formula & space group & theory & plasma energy (a) [eV] & plasma energy (c) [eV] \\
\hline
Sc$_{5}$Si$_{3}$ & P6$_{3}$/mcm, no. 193 & r2SCAN meta-GGA & 1.9 & 1.8 \\